Simulation summary

NbYSe4 in C2/c by PBEsol+DMFT → largest lasting moment of a d shell in the paramagnet 0.000 μB, largest instantaneous moment of a d shell 1.663 μB
NbTaGe in Fmmm by PBEsol+DMFT → largest lasting moment of a d shell in the paramagnet 0.094 μB, largest instantaneous moment of a d shell 1.731 μB, mass enhancement of the quasiparticles 1.058